Simulation summary

With WC, we obtain for a substitutional mercury impurity at the zinc site (HgZn) (site 2 of 2) in O8Ta2Zn3 (C2/c, #15) (1-in-6 replacement) (remark: doubtful: it includes the strain energy of another functional's geometry) a ΔE_sub of 2.4 eV.
With HISS, we obtain for D019 SnTi3 (10-11) (slab thickness = 6.9 Å) (remark: doubtful: it includes the strain energy of another functional's geometry) a γ_surf of 2.1 J m⁻².
Calculations on TiRhCu (I4mm) with r²SCAN yield a D(E) averaged from about 0.4 eV below to about 0.4 eV above EF of 0.493 states/eV per atom.
Calculations on AgAu2Bi2FrK2 (C2/m, #12) with PET-MAD-S 1.6 (machine-learned potential) yield a compression modulus of 20 GPa.
Calculations on Ca3NiGa3 (P-1) with BLYP yield a D(E) averaged from about 0.4 eV below to about 0.4 eV above EF of 0.661 states/eV per atom.
With BLYP, we obtain for the (100) surface of Co3Si (I4/mmm) (3.5 Å film) a D(E) averaged from about 0.2 eV below to about 0.2 eV above EF of 1.647 states/eV per atom, a spin polarization near the Fermi level of -60.21 % and a largest local magnetic moment (spin contribution) of 1.689 Bohr magnetons.
With r²SCAN, we obtain for Al2C2V3W (P3m1, #156) a D(E) averaged from about 0.2 eV below to about 0.2 eV above EF of 0.540 states/eV per atom.
With PET-OMat-S (machine-learned potential), we obtain for a substitutional gallium impurity at the silicon site (GaSi) (next to 6 Co, 1 Fe and 6 Si) in Co3FeSi4 (R3, #146) (1-in-16 replacement) a ΔE_sub of 0.8 eV.
Calculations on CoLa2NiO5 (P-1, #2) with HSE06 yield an average bond length from Co to its 4 closest atoms of 1.961 Å.
Calculations on As2Sb2Te2Se (P21/m) with rVV10 yield an average bond length from Te to its 6 closest atoms of 3.193 Å and an average bond length from Se to its 6 closest atoms of 3.147 Å.
With r²SCAN, we obtain for a neutral vacancy on the niobium sublattice (v_Nb) in Nb2Si2V (P4/mbm, #127) (periodic cell with 30 atoms) a D(E) averaged from about 0.4 eV below to about 0.4 eV above EF of 0.553 states/eV per atom.
With r²SCAN, we obtain for Ir3Mg2Zn3 (010) (Amm2, #38) (slab thickness = 5.9 Å) an avg. NN distance rNN of 2.562 Å, a film thickness t from the outermost nuclear positions of 4.230 Å and a minimum interatomic distance of 2.517 Å.
With HISS+SOC, we obtain for a (11-20)-cut slab of LaSr2Te3 (around 9 Å thick, {110} surface in the parent cubic setting, substitutional Ba on the outermost Sr sites) (remark: doubtful: this k-mesh is coarse for a metal) a WF of 2.5 eV.
With HSE06, we obtain for V substituting for Mo (site 1 of 2) in SrMoN3 (P1) (1 in 6) a length of lattice vector a of 3.658 Å, a lattice parameter b of 6.279 Å, a cell length c of 6.589 Å, an average distance from the dopant site to its 5 nearest neighbors of 1.899 Å and a relative change in mean atomic volume of -0.457 %.
Calculations on a neutral vacancy on the zinc sublattice (VZn) in NbPd5Zn (P4/mmm, #123) (28-atom cell, μi = μi(pure element)) with PET-MAD-S 1.6 (machine-learned potential) yield a formation enthalpy of 2.1 eV.
Calculations on Co4GaSe8 (F-43m, #216) with PBEsol yield a D(E) averaged from about 0.4 eV below to about 0.4 eV above EF of 0.596 states/eV per atom, a Voigt–Reuss–Hill shear modulus of 14.52 GPa, an E_VRH of 40.73 GPa, an elastic constant C11 of 92.82 GPa, an elastic constant C12 of 57.87 GPa and an elastic constant C44 of 12.83 GPa.
Calculations on ordered PbS0.2Se0.6Te0.2 (010) (Cm, #8) (slab thickness = 4.3 Å) with HSE06 yield a calculated band-gap energy of 2.0 eV.
With HSE06, we obtain for a substitutional germanium impurity at the silicon site (GeSi) in Cu2HgS2Se2Si (Fmm2, #42) (1-in-4 replacement) a calculated largest gap near EF of 1.229 eV and a calculated highest occupied to lowest unoccupied eigenvalue gap of 1.229 eV.
Calculations on Te substituting for Cd in zinc-blende CdSe (F-43m) (6.25% Te) with HSE06 yield a calculated largest gap near EF of 1.147 eV and a calculated highest occupied to lowest unoccupied eigenvalue gap of 1.147 eV. As measured, undoped CdSe (sphalerite, F-43m) has a band gap of 1.7 eV (300 K, direct).
Calculations on Sn substituting for Al (site 2 of 4) in BaCa3Al8 (Cm) (1 in 24) with r²SCAN yield a D(E) averaged from about 0.4 eV below to about 0.4 eV above EF of 0.466 states/eV per atom.
With HSE06, we obtain for N substituting for C (3-fold site) in ZnC4H4O4 (C2) (1 in 16) a calculated largest gap near EF of 3.293 eV, a calculated highest occupied to lowest unoccupied eigenvalue gap of 3.293 eV, a total spin moment ms of the cell of 1 Bohr magnetons and a largest local magnetic moment (spin contribution) of 0.340 Bohr magnetons.
Calculations on a neutral vacancy on the aluminum sublattice (VAl) (site 1 of 4) in ordered Sr0.75Ca0.25Al2 (P3m1, #156) (periodic cell with 36 atoms) with BEEF-vdW yield a D(E) averaged from about 0.4 eV below to about 0.4 eV above EF of 0.495 states/eV per atom.
With HSE06, we obtain for CaGePt (100) (Imm2, #44) (slab thickness = 4.3 Å) (remark: doubtful) a WF of 3.1 eV.
Calculations on Re substituting for In in wolframite-type InVO4 (P2/c) (1 in 4) with TPSS (remark: doubtful: it includes the strain energy of another functional's geometry) yield a ΔE_sub of 1.5 eV.
With r²SCAN, we obtain for a neutral lithium interstitial defect (Li_i) in Ba2CuHgO4 (P4/mmm, #123) (periodic cell with 32 atoms) a largest host-atom relaxation distance of 1.496 Å.
Calculations on a substitutional molybdenum impurity at the titanium site (MoTi) (site 3 of 3) in MgN6Ti5 (C2/m, #12) (1-in-15 replacement) with HSEsol yield a D(E) averaged from about 0.4 eV below to about 0.4 eV above EF of 0.222 states/eV per atom.
With optB88-vdW, we obtain for PbPo2Sn (11-20) (R-3m, #166) (slab thickness = 9.2 Å) (remark: doubtful: it includes the strain energy of another functional's geometry) a γ_surf of 0.4 J m⁻².
With r²SCAN, we obtain for CaLa3Pt8 (R3m, #160) a length of lattice vector a of 5.500 Å and a cell length c of 26.98 Å.
With r²SCAN, we obtain for Co substituting for Pt (site 3 of 4) in Sc2Pt9Bi (P4/mmm) (1 in 18) a D(E) averaged from about 0.4 eV below to about 0.4 eV above EF of 0.429 states/eV per atom, a spin polarization near the Fermi level of -11.07 %, a total spin moment ms of the cell of 2.618 Bohr magnetons and a largest local magnetic moment (spin contribution) of 2.079 Bohr magnetons.
With HISS, we obtain for the (110) surface of AuSnSb2 (I-42d) (9.0 Å film) a calculated band-gap energy of 0.2 eV.
With HSE12s, we obtain for Ag2GeS2Se (110) (Cmc21, #36) (slab thickness = 18.0 Å) a valence band maximum below the vacuum level of 6.4 eV.
With WC, we obtain for a substitutional indium impurity at the zinc site (InZn) in ilmenite-type O3SiZn (1-in-8 replacement) (remark: doubtful: it includes the strain energy of another functional's geometry) a ΔE_sub of 2.5 eV.